Calculated properties

* neutral Cd atom interacting with a neutral Au atom in vacuum, lowest-energy electronic solution found, vs. two non-interacting atoms: scalar-relativistic PBE0 (remark: not checked against measurements) interatomic potential at 1.5 Å 36.60 eV, interatomic potential at 1.6 Å 23.33 eV, interatomic potential at 1.8 Å 8.815 eV, interatomic potential at 2 Å 2.625 eV, interatomic potential at 2.2 Å 0.120 eV, interatomic potential at 2.4 Å -0.765 eV
* neutral Fe atom interacting with a neutral Ga atom in vacuum, lowest-energy electronic solution found, vs. two non-interacting atoms: scalar-relativistic r2SCAN (remark: not checked against measurements) interatomic potential at 0.25 Å 8514.9 eV, interatomic potential at 0.3 Å 5524.7 eV, interatomic potential at 0.35 Å 3795.0 eV, interatomic potential at 0.4 Å 2590.5 eV, interatomic potential at 0.45 Å 1779.0 eV, interatomic potential at 0.5 Å 1254.9 eV
* neutral Fe atom interacting with a neutral Au atom in vacuum, lowest-energy electronic solution found, vs. two non-interacting atoms: scalar-relativistic CCSD(T) (remark: not checked against measurements) interatomic potential at 0.35 Å 7392.2 eV, interatomic potential at 0.9 Å 257.6 eV, interatomic potential at 1 Å 159.0 eV, interatomic potential at 1.1 Å 100.6 eV, interatomic potential at 1.2 Å 64.91 eV, interatomic potential at 1.3 Å 41.99 eV
* an isolated pair of neutral F and La atoms, lowest electronic state found, relative to the separate atoms: scalar-relativistic MP2 (remark: not checked against measurements) interatomic potential at 0.6 Å 551.1 eV, interatomic potential at 0.7 Å 336.7 eV, interatomic potential at 0.8 Å 200.6 eV, interatomic potential at 0.9 Å 116.9 eV, interatomic potential at 1 Å 67.40 eV, interatomic potential at 1.1 Å 38.25 eV
* neutral Ge atom interacting with a neutral Ir atom in vacuum, lowest-energy electronic solution found, vs. two non-interacting atoms: scalar-relativistic Hartree-Fock (remark: not checked against measurements) interatomic potential at 0.35 Å 8490.6 eV, interatomic potential at 0.4 Å 5793.5 eV, interatomic potential at 0.45 Å 4085.7 eV, interatomic potential at 0.5 Å 2934.2 eV, interatomic potential at 0.6 Å 1533.2 eV, interatomic potential at 0.7 Å 846.2 eV
* neutral Al atom interacting with a neutral Ge atom in vacuum, lowest-energy electronic solution found, vs. two non-interacting atoms: scalar-relativistic MP2 (remark: not checked against measurements) interatomic potential at 0.2 Å 7956.9 eV, interatomic potential at 0.25 Å 4997.3 eV, interatomic potential at 0.3 Å 3268.9 eV, interatomic potential at 0.35 Å 2210.5 eV, interatomic potential at 0.4 Å 1542.4 eV, interatomic potential at 0.45 Å 1112.9 eV
* neutral Co atom interacting with a neutral Cs atom in vacuum, lowest-energy electronic solution found, vs. two non-interacting atoms: scalar-relativistic MP2 (remark: not checked against measurements; less sure, as one determinant describes the pair poorly; far from CCSD(T), as second order isn't enough) interatomic potential at 1.8 Å 2.294 eV, interatomic potential at 2 Å -0.176 eV
* an isolated pair of neutral P and Ni atoms, lowest electronic state found, relative to the separate atoms: scalar-relativistic PBE0 (remark: not checked against measurements) interatomic potential at 1.8 Å -1.629 eV
* neutral Se atom interacting with a neutral Hf atom in vacuum, lowest-energy electronic solution found, vs. two non-interacting atoms: scalar-relativistic PBE0 (remark: not checked against measurements; lacks spin-orbit coupling, which matters here) interatomic potential at 1 Å 191.5 eV, interatomic potential at 1.1 Å 121.9 eV, interatomic potential at 1.2 Å 78.37 eV, interatomic potential at 1.3 Å 50.94 eV, interatomic potential at 1.4 Å 32.48 eV, interatomic potential at 1.5 Å 19.36 eV
* neutral Mo atom interacting with a neutral Hf atom in vacuum, lowest-energy electronic solution found, vs. two non-interacting atoms: scalar-relativistic MP2 (remark: not checked against measurements; lacks spin-orbit coupling, which matters here; less sure, as one determinant describes the pair poorly; far from CCSD(T), as second order isn't enough) interatomic potential at 1.8 Å -2.769 eV
* neutral Ba atom interacting with a neutral Os atom in vacuum, lowest-energy electronic solution found, vs. two non-interacting atoms: scalar-relativistic PBE0 (remark: not checked against measurements) interatomic potential at 0.4 Å 8871.3 eV, interatomic potential at 0.45 Å 6168.6 eV, interatomic potential at 0.5 Å 4443.7 eV, interatomic potential at 0.6 Å 2457.1 eV, interatomic potential at 0.7 Å 1412.5 eV, interatomic potential at 0.8 Å 841.1 eV
* neutral Cr atom interacting with a neutral Cu atom in vacuum, lowest-energy electronic solution found, vs. two non-interacting atoms: scalar-relativistic Hartree-Fock (remark: not checked against measurements) interatomic potential at 2 Å 1.511 eV, interatomic potential at 2.2 Å 0.606 eV
* neutral F atom interacting with a neutral Ba atom in vacuum, lowest-energy electronic solution found, vs. two non-interacting atoms: scalar-relativistic ωB97M-V (remark: not checked against measurements) interatomic potential at 1.8 Å -4.423 eV
* neutral Cr atom interacting with a neutral Y atom in vacuum, lowest-energy electronic solution found, vs. two non-interacting atoms: scalar-relativistic PBE0 (remark: not checked against measurements) interatomic potential at 1.2 Å 41.92 eV, interatomic potential at 1.3 Å 25.75 eV, interatomic potential at 1.4 Å 15.65 eV, interatomic potential at 1.5 Å 9.266 eV, interatomic potential at 1.6 Å 5.238 eV, interatomic potential at 1.8 Å 1.561 eV
* an isolated pair of neutral Ru and W atoms, lowest electronic state found, relative to the separate atoms: scalar-relativistic r2SCAN (remark: not checked against measurements; lacks spin-orbit coupling, which matters here) interatomic potential at 1.1 Å 130.4 eV, interatomic potential at 1.2 Å 76.81 eV, interatomic potential at 1.3 Å 43.73 eV, interatomic potential at 1.4 Å 23.47 eV, interatomic potential at 1.5 Å 11.22 eV, interatomic potential at 1.6 Å 3.994 eV
* neutral Rb atom interacting with a neutral Pt atom in vacuum, lowest-energy electronic solution found, vs. two non-interacting atoms: scalar-relativistic Hartree-Fock (remark: not checked against measurements) interatomic potential at 0.35 Å 9816.5 eV, interatomic potential at 0.4 Å 6767.7 eV, interatomic potential at 0.45 Å 4768.0 eV, interatomic potential at 0.5 Å 3382.8 eV, interatomic potential at 0.6 Å 1801.3 eV, interatomic potential at 0.7 Å 1042.4 eV
* neutral O atom interacting with a neutral Os atom in vacuum, lowest-energy electronic solution found, vs. two non-interacting atoms: scalar-relativistic PBE0 (remark: not checked against measurements) interatomic potential at 0.5 Å 895.9 eV, interatomic potential at 0.6 Å 485.1 eV, interatomic potential at 0.7 Å 264.6 eV
* neutral Li atom interacting with a neutral Cd atom in vacuum, lowest-energy electronic solution found, vs. two non-interacting atoms: scalar-relativistic PBE0 (remark: not checked against measurements) interatomic potential at 0.1 Å 9664.1 eV, interatomic potential at 0.125 Å 6658.5 eV, interatomic potential at 0.15 Å 4837.1 eV, interatomic potential at 0.2 Å 2866.3 eV, interatomic potential at 0.25 Å 1854.3 eV, interatomic potential at 0.3 Å 1239.7 eV
* neutral C atom interacting with a neutral Hf atom in vacuum, lowest-energy electronic solution found, vs. two non-interacting atoms: scalar-relativistic CCSD(T) (remark: not checked against measurements; lacks spin-orbit coupling, which matters here) interatomic potential at 1.5 Å -1.784 eV, interatomic potential at 1.6 Å -3.312 eV
* an isolated pair of neutral Os and Au atoms, lowest electronic state found, relative to the separate atoms: scalar-relativistic MP2 (remark: not checked against measurements; lacks spin-orbit coupling, which matters here) interatomic potential at 1.2 Å 126.2 eV, interatomic potential at 1.3 Å 79.75 eV, interatomic potential at 1.4 Å 50.33 eV, interatomic potential at 1.5 Å 31.57 eV, interatomic potential at 1.6 Å 19.56 eV, interatomic potential at 1.8 Å 6.427 eV
* neutral As atom interacting with a neutral Xe atom in vacuum, lowest-energy electronic solution found, vs. two non-interacting atoms: scalar-relativistic PBE0 (remark: not checked against measurements) interatomic potential at 1.3 Å 68.21 eV, interatomic potential at 1.4 Å 47.38 eV, interatomic potential at 1.5 Å 32.87 eV, interatomic potential at 1.6 Å 22.76 eV, interatomic potential at 1.8 Å 10.92 eV, interatomic potential at 2 Å 5.367 eV
* neutral Ca atom interacting with a neutral I atom in vacuum, lowest-energy electronic solution found, vs. two non-interacting atoms: scalar-relativistic LDA (remark: not checked against measurements) interatomic potential at 0.25 Å 10811.9 eV, interatomic potential at 0.3 Å 7034.0 eV, interatomic potential at 0.35 Å 4743.5 eV, interatomic potential at 0.4 Å 3333.0 eV, interatomic potential at 0.45 Å 2426.6 eV, interatomic potential at 0.5 Å 1817.0 eV
* neutral Fe atom interacting with a neutral Nb atom in vacuum, lowest-energy electronic solution found, vs. two non-interacting atoms: scalar-relativistic ωB97M-V (remark: not checked against measurements) interatomic potential at 1.2 Å 30.55 eV, interatomic potential at 1.3 Å 16.39 eV, interatomic potential at 1.4 Å 8.067 eV, interatomic potential at 1.5 Å 3.476 eV, interatomic potential at 1.6 Å 1.176 eV, interatomic potential at 1.8 Å -0.631 eV
* neutral Be atom interacting with a neutral P atom in vacuum, lowest-energy electronic solution found, vs. two non-interacting atoms: scalar-relativistic ωB97M-V (remark: not checked against measurements) interatomic potential at 0.3 Å 698.6 eV, interatomic potential at 0.35 Å 498.0 eV, interatomic potential at 0.4 Å 359.8 eV, interatomic potential at 0.45 Å 263.6 eV, interatomic potential at 0.5 Å 196.1 eV, interatomic potential at 0.6 Å 114.1 eV